GGA-PBEsol predicts that La2NbAsO8 [I-4m2] has a volume per atom of 16 Å³ per atom.